Calculated properties

OsNb8Mo3O32 [P1]
functional: DFT-r2SCAN
density: 4.66 g/cm³
energy relative to competing phases: 36 meV/atom
E_coh: 6.27 eV per atom

Zn2TiO4 [P4322], (103) surface
functional: DFT-r2SCAN
surface energy γ: 1.25 J m-2

CsAsSe3 [P2_1], neutral As vacancy defect (Vac_As), As-rich growth conditions
functional: r2SCAN+rVV10
formation enthalpy: 1.26 eV

Zr2ON2 [C2/m], interstitial Au
functional: the study of a defect (r2SCAN, against HSE06's band edges)
ΔH_f of the defect at E_F = E_VBM + E_g/2 in its most favorable growth limit: 4.33 eV
ΔE_f of the interstitial (E_F at mid-gap, μ of the pure element): 4.33 eV

Al24VB7N32 [P1]
functional: DFT-HSE06
calculated band-gap energy: 3.15 eV

Na2Ni2C12O12·2H2O [P21/c]
functional: DFT-r2SCAN
degree of elongation of the equilibrium particle shape: 1.38
flatness of the equilibrium crystal shape: 1.591
fraction of the Wulff shape covered by the predominant {hkl} family: 35 %
average surface energy of the equilibrium crystal shape: 0.40 J m-2
5 nm particle formation energy: -0.951 eV per atom
equilibrium morphology sphericity: 0.84

YCu [Pm-3m]
functional: DFT-r2SCAN
rms Fermi velocity: 6.55 10⁵ m/s
plasma frequency along the a axis: 5.36 eV
plasma frequency along the b axis: 5.36 eV
c-axis plasma frequency: 5.36 eV

AgNiPd2O6 [Cmmm]
functional: DFT-r2SCAN
formation energy: -0.57 eV per atom

AgHgBr3 [C2/m]
functional: r2SCAN+D4
calculated band-gap energy: 1.91 eV

monoclinic germanium phosphide [C2/m], Fe interstitial defect (Fe_i)
functional: the study of a defect (r2SCAN+rVV10, against HSE06's band edges)
ΔH_f of the defect at E_F = E_VBM + E_g/2 in its most favorable growth limit: 3.01 eV
ΔE_f of the interstitial (E_F at mid-gap, μ of the pure element): 1.30 eV

NdGaSb2 [I-42d]
functional: r2SCAN+rVV10
shear modulus: 38 GPa
Young's modulus (Y): 96 GPa

Sc6S5(131) surface [C2/m]
functional: DFT-r2SCAN
surface energy γ: 0.70 J m-2

Dy2Rh2In(112) surface [Immm]
functional: DFT-r2SCAN
remark: on (112), C next to Dy, H to Dy and Rh
E_a(CH4* dissociation, r2SCAN): 1.03 eV
r2SCAN E_act for surface dissociation of CH4 (gas-phase initial state): 0.783 eV
E_ads(dissociated CH4, adjacent fragments, r2SCAN): -0.17 eV
TS energy for CH4 bond scission calculated with the r2SCAN meta-GGA: 0.78 eV

Cu6FeTiSe8(113) surface [P-42m]
functional: DFT-r2SCAN
surface energy γ: 0.51 J m-2

K2TiO3 [Cmcm]
functional: DFT-r2SCAN
incompressibility: 62 GPa

cubic zirconium carbide(100) surface
functional: DFT-r2SCAN
remark: on (100), next to C and Zr
E_a(H2* dissociation, r2SCAN): 0.62 eV
r2SCAN E_act for surface dissociation of H2 (gas-phase initial state): 0.5 eV
E_ads(dissociated H2, adjacent fragments, r2SCAN): 0.31 eV
TS energy for H2 bond scission calculated with the r2SCAN meta-GGA: 0.50 eV

SrGeSe2(100) surface [Pmc2_1]
functional: r2SCAN+rVV10
surface energy γ: 0.55 J m-2

YZr4N4(101) surface [C2/m]
functional: DFT-r2SCAN
WF: 2.75 eV

ScAg2Cd [Fm-3m], (110) surface
functional: DFT-r2SCAN
surface energy γ: 1.13 J m-2

Ca8Nb7O20(PO6)(O2)3 [P1]
functional: DFT-r2SCAN
formation energy: -2.80 eV per atom

Ni3Sn [P63/mmc], (10-10) surface, no spin
functional: DFT-r2SCAN
surface energy γ: 1.46 J m-2

HfZr3O8 [I-42m]
functional: DFT-r2SCAN
degree of elongation of the equilibrium particle shape: 1
flatness of the equilibrium crystal shape: 1.19
average surface energy of the equilibrium crystal shape: 1.36 J m-2
5 nm particle formation energy: -3.599 eV per atom
equilibrium morphology sphericity: 0.92

Sr2F5 [R-3m], (0001) surface
functional: r2SCAN+rVV10
surface energy γ: 0.36 J m-2

rhenium ditelluride (ReTe2) [P-1]
functional: r2SCAN+rVV10
atomic volume: 26.0 Å³ per atom